Calculated properties

Li3AlGa2O6 (Cm) was studied in r2SCAN, where its average bond length from Al to its 4 closest atoms equals 1.798 angstrom and its average bond length from Ga to its 4 closest atoms equals 1.892 angstrom.

Al5GaSi6P6 (Cm, No. 8) was studied in HSE06, where its average bond length from Al to its 4 closest atoms equals 2.380 angstrom and its average bond length from Ga to its 4 closest atoms equals 2.397 angstrom.